Computed values

When the association complex formed by Ni(C2H5)Cl and Zn(C2H5)2 in the gas phase before they exchange ligands to yield Ni(C2H5)2 and Zn(C2H5)Cl (total electron spin 0) is calculated with ωB97X-D3(BJ), the zinc–chlorine distance for the bond that the reaction forms is 2.56 angstrom and the Mayer bond order of the Zn–Cl bond formed in the reaction is 0.31. When diffusion of P along the (20-21)[1-210] symmetric tilt GB in hcp Ru is calculated with GGA-PBEsol (remark: the same calculation in r2SCAN missed its lab check), the activation enthalpy of diffusion in the [1-210] direction, including any defect formation enthalpy is 2.76 eV, the activation enthalpy of diffusion in the [10-1-4] direction, including any defect formation enthalpy is 4.52 eV, the minimum activation energy over directions, referenced to bulk diffusion is -1.21 eV and the Q_gb,min − Q_bulk + E_seg is -2.53 eV. We ran HISS on Ga in place of Si near the interface of amorphous SiO2 atop amorphous InGaZnO4 in model 2 (2.8 Å into the amorphous SiO2 from interface 1, at a site bonded to 4 O, Fermi level at the VBM of amorphous InGaZnO4, against α-Ga and Si) (remark: one site in one model; a hybrid's energy for a metal is a doubtful reference; not checked against measurements) and found that its formation energy (q = +1) is 5.12 eV, its formation energy (q = 0) is 6.39 eV and its formation energy (q = -1) is 7.44 eV. When the band of the wag of NH2 bonded to Al (mixed with the rock of NH2 bonded to Al; the higher in wavenumber of 2 such; 3 modes per cell) at the reacting site after the step N-H* + MoO2Cl2 → N-MoO2Cl* + HCl on AlN(10-10) with NH2 and H coadsorbed one per site on all first-layer Al and N atoms respectively (0.9 nm² surface cell) is calculated with rev-vdW-DF2 (remark: the product may have lower forms), the intensity-weighted band centre (harmonic) is 678 cm-1. We ran rev-vdW-DF2 on the reaction H2O* → OH* + H* on Mo(110) precovered with 2.9 (CH3)3CN per nm² (1.75 nm² cell) (remark: this method missed its lab check on clean surfaces' barriers; the clean surface's cell may differ in width) and found that its transition-state destabilization relative to the clean surface, both energies referenced to the gas (positive = less stable) is 0.12 eV. We ran r2SCAN on HSE06 geometries on a substitutional Mg impurity at the B site (MgB) in h-BN (P63/mmc) (charge state +1, total spin S = 1, near-C₃ᵥ symmetry, experimental lattice constants) (remark: such values missed their lab check; not corrected for spin contamination) and found that its ZFS parameter D (spin-spin only) is 1979 MHz and its magnitude of the spin-spin contribution to the fine-structure parameter E is 0.00 MHz. We ran detailed balance with unit sticking on optB88-vdW//rev-vdW-DF2 on [AlF(N(CH3)2)2] adsorbed on Ni2Al3(10-11) terminated by a layer of Al atoms (remark: the same calculation in rev-vdW-DF2 missed its lab check on binding energies) and found that its log10 of the desorption rate constant in s⁻¹ at 200 °C is -15.9, its log10 of the desorption rate constant in s⁻¹ at 300 °C is -9.7 and its log10 of the desorption rate constant in s⁻¹ at 400 °C is -5.3. When GaMe3 adsorbed on fluorinated bixbyite Y2O3(111), with 9.3 F per nm² (non-dissociative adsorption, θ = 0.52 nm⁻²) is calculated with rev-vdW-DF2//r2SCAN+rVV10 (remark: not checked against measurements; one of several forms of this termination), the adsorption energy (negative if bound) is -1.14 eV. We ran r2SCAN+rVV10//rev-vdW-DF2 on the AlHCl2* → AlCl2* + H* step on the (001) face of Al/Cu-terminated η2-CuAl, indexed with b < c < a (remark: the same calculation in rev-vdW-DF2 missed its lab check) and found that its intrinsic activation energy of the surface step, from the adsorbed reactant is 0.70 eV and its E_TS relative to the gas-phase reactant is -1.53 eV. We ran HSE06-D3(BJ)//r2SCAN+rVV10 with a CCSD(T) cluster correction on the etch step (*N)2(*NH)Si(OH) + H2O(g) + H2O(g) → (*N)(*NH)Si(OH)2 + *NH + H2O(g) (H2O breaking the Si-N back bond (to *N), with a second H2O as the proton's relay) on β-Si3N4(0001) with a mixed termination of 6.0 OH nm⁻² and 6.0 NH nm⁻² (cell area 1.50 nm²) (remark: not checked against measurements; the surface is metastable, as it has a lower form) and found that its coadsorption energy E_coads of both reactant molecules (negative = bound) is -1.07 eV, its ΣE(isolated products) − ΣE(isolated reactants) is 0.63 eV and its ΔE (separated reactants → adsorbed products) is 0.24 eV. When the Ca–Ge complex (CaGa–GeGa) in wurtzite GaN (charge +1, spin 1/2, about C1 symmetry, nucleus: Ge with 4 N at 1.83 to 1.89 Å, part of the defect, 4.92 Å from the atom with the most spin) is calculated with PBEsol on HSE06 geometries (remark: the isotropic part lacks core polarization), the isotropic component of the germanium-73 hyperfine tensor is 0.34 MHz and the ⁷³Ge axial hyperfine parameter b (defined by A∥ = a + 2b) is -0.01 MHz. When the Cl–Sc complex (ClC–ScSi) in 4H-SiC (P63mc) (4H host, defect with charge 0 and Cs point-group symmetry) is calculated with HSE06 at r2SCAN's lattice, the mean Cl–Si distance over 2 neighbors of the defect Cl atom in a 96-site cell with one k-point is 2.247 angstrom.